Calculated properties

In the lab, Tl3SbS3 (R3m) shows a band gap of 1.48 eV (direct). With HSEsol, we obtain for Tl<sub>3</sub>SbS<sub>3</sub> (space group R3m, no. 160) a calculated band gap of 1.9 eV.
Calculations on D03 Fe<sub>3</sub>Ga with r2SCAN yield a formation energy of -0.1 eV per atom.
With r2SCAN, we obtain for Mn2FeWO6 (space group R3) a density of 6.66 g/cm³, an energy above competing phases of 70 meV/atom and a cohesive energy of 5.60 eV/atom.
With r2SCAN+rVV10, we obtain for Cu<sub>5</sub>Ti<sub>2</sub>I<sub>13</sub> (space group P1, no. 1) a formation energy of -0.5 eV per atom.
With r2SCAN, we obtain for V<sub>3</sub>Os<sub>5</sub>Si (space group R-3, no. 148) a magnetic moment of 0.0 μB per atom.
With r2SCAN, we obtain for TlAg<sub>2</sub>BS<sub>3</sub> (space group Pmmn, no. 59) a formation energy of -0.3 eV per atom.
Calculations on NaRhAs (space group P2<sub>1</sub>/c, no. 14) with PBEsol yield a density of 6.02 g/cm³ and a states at Fermi level of 0.04 per eV per atom.
With r2SCAN, we obtain for MnP-type RhAs a magnetic moment of 0.0 μB per atom.
In the lab, AuAl (phase not stated) shows a band gap of 0 eV (metallic, no gap). Calculations on AuAl (space group P213) with r2SCAN yield a calculated band gap of 0.0 eV.
With HSE06, we obtain for SrSnSe<sub>2</sub> (space group P2<sub>1</sub>/c, no. 14) a calculated band gap of 1.5 eV.
Calculations on Cr2ReO6 (space group P-31m) with r2SCAN yield a bulk modulus of 260 GPa.
Calculations on antiperovskite Mn<sub>4</sub>N (double counting: fixed, kelvin: 600) with PBEsol+DMFT at 600 K with a fixed double counting, paramagnetic yield a paramagnet's gap by DMFT of 0.0 eV, a paramagnet's largest lasting local moment along one axis by DMFT of 3.3 μB and a largest instantaneous local moment along one axis by DMFT of 3.56 μB.
Calculations on NaLiFe<sub>2</sub>O<sub>4</sub> (space group Imma, no. 74) with r2SCAN+U yield a formation energy of -1.8 eV per atom.
Calculations on CdAu<sub>2</sub>O<sub>2</sub> (space group C2/c, no. 15) with HSE06 yield a calculated band gap of 0.5 eV.
With a test of r2SCAN+U+rVV10's magnetic order (no splitting calculated), we obtain for SrMnI<sub>4</sub> (space group I4<sub>1</sub>/a, no. 88) a mean altermagnetic splitting in HSE06 of 0.000 eV.
Calculations on SrHgPb (space group P6<sub>3</sub>mc, no. 186) with r2SCAN yield a volume of 31 Å³ per atom.